First-principles data

When an Ag substitutional on Zn (AgZn) in MgZnGa (space group P-6m2) (on 1 of 12 sublattice sites) is calculated with GGA-PBEsol, the mean density of states in a window of roughly ±0.4 eV centred on E_F is 0.304 states/eV per atom. We ran r²SCAN on La substituting for Sr in SrMg2Pd (space group Cmcm) (1 in 8) and found that its mean density of states in a window of roughly ±0.4 eV centred on E_F is 0.543 states/eV per atom. When Ca2YAl9 (space group R-3m) is calculated with r²SCAN (remark: doubtful), the mean density of states in a window of roughly ±0.4 eV centred on E_F is 0.374 states/eV per atom. We ran HSE06 on a Cd substitutional on Al (CdAl) in MnAl12 (space group Im-3) (on 1 of 24 sublattice sites) and found that its mean density of states in a window of roughly ±0.4 eV centred on E_F is 0.247 states/eV per atom. When a Pt substitutional on Cu (PtCu) (site 3 of 3) in Y2Cu4SnGe3 (space group C222) (on 1 of 12 sublattice sites) is calculated with GGA-PBEsol, the mean density of states in a window of roughly ±0.4 eV centred on E_F is 0.331 states/eV per atom. We ran GGA-PBEsol on neutral As on the In site (AsIn) (site 1 of 3) in In5As3Sb2 (space group C2/m) (30-site supercell) and found that its mean density of states in a window of roughly ±0.4 eV centred on E_F is 0.503 states/eV per atom. When a P substitutional on Se (PSe) (next to 3 Pd) in a sheet of PdSnSe3 (on 1 of 12 sublattice sites) is calculated with TM (remark: doubtful: the average over energy may be far from the value at the Fermi level itself, and can even change the other way), the mean density of states in a window of roughly ±0.4 eV centred on E_F is 0.358 states/eV per atom. We ran r²SCAN on Mg substituting for Cu (site 2 of 3) in Co2NiCu3Al6 (space group P1) (1 in 9) and found that its mean density of states in a window of roughly ±0.4 eV centred on E_F is 0.290 states/eV per atom, its spin polarization around the Fermi energy is -10.74 % and its maximum spin magnetic moment on a single atom is 0.860 Bohr magnetons. We ran HISS on La6Co6Ni6As11P (space group C222) and found that its mean density of states in a window of roughly ±0.4 eV centred on E_F is 0.333 states/eV per atom. We ran rVV10 on TaMoS2Te2 (space group Pm) and found that its mean density of states in a window of roughly ±0.4 eV centred on E_F is 0.608 states/eV per atom, its Hill shear modulus is 23.10 GPa, its E_Hill is 58.16 GPa and its VRH Poisson's ratio is 0.259. We ran r2SCAN+D3(BJ)-ATM on a neutral Ir vacancy (site 2 of 3) in La2Ir4CuGa3 (space group P-4m2) (30-atom cell) and found that its mean density of states in a window of roughly ±0.4 eV centred on E_F is 0.454 states/eV per atom. When an As substitutional on Ge (AsGe) in Sc10Ge3Te3 (space group P31m) (on 1 of 9 sublattice sites) is calculated with vdW-DF3-opt1, the mean density of states in a window of roughly ±0.4 eV centred on E_F is 0.829 states/eV per atom. When Fe4Pt5 (space group I4/mmm) is calculated with MS1, the mean density of states in a window of roughly ±0.4 eV centred on E_F is 0.770 states/eV per atom, the spin polarization around the Fermi energy is -46.51 % and the maximum spin magnetic moment on a single atom is 3.246 Bohr magnetons. We ran HSE06 on a neutral N vacancy (site 1 of 2) in Sc5N4 (space group R-3m) (36-atom cell) and found that its mean density of states in a window of roughly ±0.4 eV centred on E_F is 0.305 states/eV per atom. When Mn substituting for Mg in MgLaAu4Zn2 (space group R-3m) (1 in 4) is calculated with r²SCAN, the mean density of states in a window of roughly ±0.4 eV centred on E_F is 0.408 states/eV per atom, the spin polarization around the Fermi energy is -3.45 %, the total magnetization of the cell is 4.365 Bohr magnetons and the maximum spin magnetic moment on a single atom is 4.295 Bohr magnetons. We ran r²SCAN on IrInO4 (space group P21/c) and found that its mean density of states in a window of roughly ±0.4 eV centred on E_F is 0.499 states/eV per atom.